{"formula": "W3GeSi5", "sg": "Fmm2", "xc": "SevenNet-0 (machine-learned potential)", "volume per atom [Å³/atom]": 14}